Relaxed structures from a DFT study of these cases:
- Rh in place of one Mo atom 0.6 Å below the Si-terminated Mo3Si(110) surface
- Rh in place of one Mo atom 1.5 Å below the Si-terminated Mo3Si(110) surface
- Rh in place of one Mo atom 2.4 Å below the Si-terminated Mo3Si(110) surface
- Rh in place of one Mo atom 4.1 Å below the Si-terminated Mo3Si(110) surface

They can include metastable forms, forms that only their symmetry keeps from distorting, and reference structures, such as a clean host or a free molecule. Many lattices were held, and may come from another functional. Learned potentials proposed many of the starting structures, and made any amorphous part.

A slab (35 Mo, 1 Rh and 16 Si atoms), relaxed in rev-vdW-DF2 with the first 16 atoms held:
52
Lattice="8.4742 0 0 -2.8247 7.9895 0 0 0 23.9" pbc="T T F"
Si 0 0 5.5
Si 4.237 0 5.5
Si -1.412 3.995 5.5
Si 2.825 3.995 5.5
Mo 6.356 1.498 6.365
Mo 0.706 2.497 6.365
Mo 0.706 5.493 6.365
Mo 3.531 6.491 6.365
Mo 2.119 0 7.23
Mo 3.531 1.997 7.23
Mo 4.943 3.995 7.23
Mo -2.119 5.992 7.23
Mo 7.768 0.499 8.095
Mo -0.706 3.495 8.095
Mo 2.119 4.494 8.095
Mo 2.119 7.49 8.095
Si 1.413 1.998 8.931
Si 5.652 1.996 8.936
Si 0.001 5.991 8.936
Si 4.237 5.992 8.931
Mo 3.517 0.516 9.836
Mo 3.55 3.482 9.823
Mo 6.335 4.502 9.836
Mo -2.1 7.477 9.84
Mo -0.702 1.994 10.654
Mo 0.708 3.994 10.665
Mo 2.12 5.991 10.666
Mo 3.536 7.987 10.654
Mo 2.117 1.501 11.556
Mo 4.951 2.491 11.566
Mo 4.94 5.493 11.556
Mo -0.696 6.484 11.556
Si 4.243 0.006 12.405
Si 8.469 0.003 12.418
Si 2.825 3.994 12.419
Si 7.058 3.987 12.405
Mo 6.422 1.451 13.253
Mo 0.605 2.537 13.263
Mo 0.809 5.42 13.275
Mo 3.459 6.573 13.263
Mo 3.509 2.009 14.131
Mo 4.925 4.012 14.131
Mo -2.075 5.965 14.108
Mo -0.667 7.958 14.108
Rh 8.001 0.335 15.053
Mo -0.801 3.53 15.069
Mo 2.209 4.431 15.091
Mo 2.055 7.569 15.069
Si 5.727 1.943 15.625
Si 1.303 2.014 15.636
Si 4.186 6.09 15.636
Si 0.1 5.922 15.652

A slab (35 Mo, 1 Rh and 16 Si atoms), relaxed in rev-vdW-DF2 with the first 16 atoms held:
52
Lattice="8.4742 0 0 -2.8247 7.9895 0 0 0 23.9" pbc="T T F"
Si 0 0 5.5
Si 4.237 0 5.5
Si -1.412 3.995 5.5
Si 2.825 3.995 5.5
Mo 6.356 1.498 6.365
Mo 0.706 2.497 6.365
Mo 0.706 5.493 6.365
Mo 3.531 6.491 6.365
Mo 2.119 0 7.23
Mo 3.531 1.997 7.23
Mo 4.943 3.995 7.23
Mo -2.119 5.992 7.23
Mo 7.768 0.499 8.095
Mo -0.706 3.495 8.095
Mo 2.119 4.494 8.095
Mo 2.119 7.49 8.095
Si 1.41 1.997 8.931
Si 5.651 1.995 8.928
Si 0.003 5.993 8.931
Si 4.236 5.995 8.928
Mo 3.509 0.51 9.835
Mo 3.546 3.477 9.831
Mo 6.341 4.512 9.831
Mo -2.096 7.479 9.835
Mo 6.356 0 10.669
Mo 7.764 2.001 10.662
Mo 0.706 3.995 10.676
Mo 2.123 5.988 10.662
Mo 4.949 2.476 11.532
Mo 4.937 5.513 11.532
Mo 2.113 1.503 11.56
Mo -0.701 6.486 11.56
Si 8.467 0.003 12.403
Si 2.842 3.99 12.41
Si 7.044 4 12.41
Si 1.42 7.986 12.403
Mo 6.433 1.431 13.279
Mo 0.611 2.556 13.273
Mo 0.801 5.434 13.273
Mo 3.453 6.558 13.279
Rh 4.943 3.995 14.034
Mo 2.118 0 14.1
Mo 3.476 1.979 14.112
Mo -2.064 6.01 14.112
Mo 7.862 0.399 15.073
Mo -0.783 3.546 15.063
Mo 2.195 4.444 15.062
Mo 2.024 7.591 15.073
Si 5.721 1.984 15.635
Si 4.166 6.005 15.636
Si 1.322 2.042 15.658
Si 0.091 5.948 15.658

A slab (35 Mo, 1 Rh and 16 Si atoms), relaxed in rev-vdW-DF2 with the first 16 atoms held:
52
Lattice="8.4742 0 0 -2.8247 7.9895 0 0 0 23.9" pbc="T T F"
Si 0 0 5.5
Si 4.237 0 5.5
Si -1.412 3.995 5.5
Si 2.825 3.995 5.5
Mo 6.356 1.498 6.365
Mo 0.706 2.497 6.365
Mo 0.706 5.493 6.365
Mo 3.531 6.491 6.365
Mo 2.119 0 7.23
Mo 3.531 1.997 7.23
Mo 4.943 3.995 7.23
Mo -2.119 5.992 7.23
Mo 7.768 0.499 8.095
Mo -0.706 3.495 8.095
Mo 2.119 4.494 8.095
Mo 2.119 7.49 8.095
Si 1.413 1.995 8.935
Si 5.651 1.996 8.927
Si 0.006 5.988 8.931
Si 4.239 5.993 8.935
Mo 3.512 0.509 9.83
Mo 3.544 3.486 9.832
Mo 6.34 4.508 9.83
Mo -2.095 7.473 9.83
Mo -0.703 1.999 10.646
Mo 3.53 7.986 10.645
Mo 0.714 3.992 10.665
Mo 2.123 5.985 10.665
Mo 4.934 2.503 11.523
Mo 2.119 1.484 11.556
Mo 4.956 5.497 11.556
Mo -0.702 6.488 11.557
Si 8.439 0.025 12.44
Si -1.392 3.979 12.407
Si 2.838 3.985 12.419
Si 1.434 7.976 12.407
Rh 6.475 1.413 13.217
Mo 0.642 2.531 13.282
Mo 0.807 5.421 13.26
Mo 3.477 6.539 13.282
Mo 3.553 1.973 14.106
Mo 4.973 3.981 14.105
Mo -2.093 5.98 14.101
Mo -0.687 7.969 14.101
Mo 7.983 0.347 15.11
Mo -0.745 3.541 15.063
Mo 2.237 4.41 15.066
Mo 2.063 7.511 15.064
Si 5.816 1.879 15.519
Si 0.112 5.913 15.642
Si 1.39 2.019 15.67
Si 4.209 6.005 15.67

A slab (35 Mo, 1 Rh and 16 Si atoms), relaxed in rev-vdW-DF2 with the first 16 atoms held:
52
Lattice="8.4742 0 0 -2.8247 7.9895 0 0 0 23.9" pbc="T T F"
Si 0 0 5.5
Si 4.237 0 5.5
Si -1.412 3.995 5.5
Si 2.825 3.995 5.5
Mo 6.356 1.498 6.365
Mo 0.706 2.497 6.365
Mo 0.706 5.493 6.365
Mo 3.531 6.491 6.365
Mo 2.119 0 7.23
Mo 3.531 1.997 7.23
Mo 4.943 3.995 7.23
Mo -2.119 5.992 7.23
Mo 7.768 0.499 8.095
Mo -0.706 3.495 8.095
Mo 2.119 4.494 8.095
Mo 2.119 7.49 8.095
Si 1.41 1.997 8.928
Si 5.655 1.993 8.932
Si 0.004 5.989 8.938
Si 4.237 5.994 8.928
Mo 3.509 0.515 9.824
Mo 3.523 3.501 9.808
Mo 6.334 4.509 9.824
Mo -2.099 7.477 9.833
Mo -0.687 1.989 10.663
Mo 0.709 3.994 10.674
Mo 2.12 5.99 10.674
Mo 3.545 7.974 10.663
Mo 2.115 1.51 11.547
Rh 4.985 2.467 11.534
Mo 4.931 5.492 11.547
Mo -0.696 6.484 11.548
Si 4.236 0.017 12.399
Si 2.842 3.982 12.417
Si 7.045 3.99 12.399
Si -2.805 7.975 12.405
Mo 6.482 1.409 13.302
Mo 0.618 2.556 13.268
Mo 0.794 5.43 13.266
Mo 3.445 6.554 13.268
Mo 3.532 2.001 14.115
Mo 4.94 3.993 14.116
Mo -2.11 5.99 14.111
Mo -0.701 7.982 14.111
Mo 7.845 0.446 15.101
Mo -0.776 3.541 15.068
Mo 2.182 4.45 15.074
Mo 2.052 7.54 15.068
Si 1.355 2.044 15.639
Si 0.068 5.944 15.642
Si 4.174 6.031 15.639
Si 5.706 1.957 15.651
